Compound  System  Method  Remark  Result
amorphous HfO₂ with a surface OH density of 6.7 nm⁻²  surface O atom (bonded to 2 H and Hf; donating 2 H bonds to O; 3.0 Å below the adsorbate-free surface's top heavy atom) beside intact adsorbed hexafluoroacetylacetone (enol), at a coverage of 0.84/nm²  PBEsol ΔSCF on r2SCAN+rVV10 geometries  its lab check passed, but had no case like this; one small patch, and a learned potential made the glass; at best metastable, as a reacted form is lower; a bond of the surface opens  core-level O 1s binding energy (from the vacuum level of the adsorbate-free surface, calibrated to one measured line) 537.21 eV; core-level O 1s binding-energy shift (relative to the substrate's own line) 2.70 eV
α-cristobalite SiO2(101) with 4.9 single silanols per nm²  O atom (in C6H18N3O3Sn; bonded to O and C; accepting an H bond from O) of the adsorbed product of the step O-Sn(NMe2)3* + O3 → O-Sn(NMe2)2(NMeCH2-OOOH)* (earlier: Sn(NMe2)4 binds at O-H and loses NMe2 as HNMe2), coverage 0.61 per nm²  PBEsol ΔSCF on r2SCAN+rVV10 geometries  its lab check passed, but had no case like this; the product may have lower forms; less sure, as electrons probably drifted into a level that the hole pulls down  core-level O 1s binding energy (from the vacuum level of the adsorbate-free surface, calibrated to one measured line) 539.28 eV; core-level O 1s binding-energy shift (relative to the substrate's own line) 1.34 eV
hydroxyl-covered (0001) face of alpha-Al₂O₃ bearing 15.3 bridged OH groups per square nanometre  surface O atom (bonded to 2 Al, and to Si of the adsorbate; accepting an H bond from O; 0.1 Å above the adsorbate-free surface's top heavy atom) beside the adsorbed product of the step O-H* + SiH2(NEt2)2 → O-SiH2(NEt2)* + HNEt2, at a coverage of 0.73/nm²  r2SCAN ΔSCF on r2SCAN+rVV10 geometries  its lab check passed, but had no case like this; the product may have lower forms  core-level O 1s binding energy (from the vacuum level of the adsorbate-free surface, calibrated to one measured line) 535.17 eV; core-level O 1s binding-energy shift (relative to the substrate's own line) 0.93 eV; initial-state part of the O 1s shift (relative to the substrate's own line) 0.65 eV; final-state (screening) part of the O 1s shift (relative to the substrate's own line) 0.28 eV